Computed values

ScZrS (P4/nmm, no. 129) by r2SCAN meta-GGA -> formation energy -1.3 eV atom⁻¹
HfFe4Ga (F-43m) by r2SCAN meta-GGA -> N(E_F) with SOC 0.83 per eV per atom
CaNi₂Al₁₀ (Cmcm, no. 63) by r2SCAN meta-GGA -> interband part of Im ε(ω) at a photon energy of 0.5 eV 147, interband part of Im ε(ω) at a photon energy of 0.75 eV 80, interband part of Im ε(ω) at a photon energy of 1 eV 62, interband part of Im ε(ω) at a photon energy of 1.25 eV 52, interband part of Im ε(ω) at a photon energy of 1.5 eV 46, interband part of Im ε(ω) at a photon energy of 2 eV 31
Ac₂CdMnO₆ (C2/m, no. 12) by r2SCAN+U -> Cd-site V_zz -2.26 ×10²¹ V/m², asymmetry parameter η of the Cd EFG tensor 0.48, Mn-site V_zz 0.51 ×10²¹ V/m², asymmetry parameter η of the Mn EFG tensor 0.60, size of the Mn NMR quadrupolar coupling C_Q 4.04 MHz, highest-frequency Mn NQR line 1.14 MHz
CsK4CuAs2 (P63/mmc) by r2SCAN+rVV10 -> mean atomic volume 34 Å³ per atom
CuMgP₂O₇ (C2, no. 5) by r2SCAN+U -> size of the Mg NMR quadrupolar coupling C_Q 12.9 MHz, highest-frequency Mg NQR line 3.83 MHz, P-site V_zz 6.20 ×10²¹ V/m², asymmetry parameter η of the P EFG tensor 0.21
MoMnPd₄ (P4/mmm, no. 123) by r2SCAN meta-GGA (remark: metallic, and in good metals electrons carry most of the heat) -> bulk-to-shear modulus ratio 2.35, longitudinal sound velocity 5.19 km s⁻¹, shear sound velocity 2.70 km s⁻¹, mean sound velocity v_m 3.03 km s⁻¹, Debye temperature θ_D 367 K, minimum lattice thermal conductivity κ_min 0.98 W/m-K
K₂USb₂S₆ (C2/m, no. 12) by r2SCAN+rVV10 -> density of states effective mass for electrons 9.8 m_0, N_C (300 K) 7.7e+20 per cm³, splitting between the lowest CB and the next like-spin CB 0.00 eV, effective mass (holes) 13 m_0, effective hole mass for density of states calculations 8.0 m_0, valence band effective density of states N_v at 300 K 5.7e+20 per cm³
RbMgMnCl₆ (C2, no. 5) by HSE06 hybrid DFT -> calculated energy gap 1.9 eV
Zr₆ZnTe₂ (P6̄2m, no. 189) by r2SCAN meta-GGA -> first-neighbor distance r(Zr–Zn) 2.69 angstrom, first-neighbor distance r(Zr–Te) 2.95 angstrom
RbEuIrH₆ (F4̄3m, no. 216) by r2SCAN meta-GGA -> highest-frequency H NQR line 0.060 MHz
Rb₃AmV₂O₈ (P3̄m1, no. 164) by HSE06 hybrid DFT -> calculated energy gap 3.2 eV